Computed values

Task: estimate the r2SCAN result for SrCuP (P4/nmm).
Answer: ΔH_f -0.79 eV/atom

Task: estimate the r2SCAN result for Li2CaSi3 (P2/c).
Answer: ΔH_f -0.30 eV/atom